crystal & symmetry & functional & formation energy [eV per atom] \\
\hline
hexagonal AlSrSi & P-6m2 & PET-MAD-S 1.6 (machine-learned potential) & -0.48 \\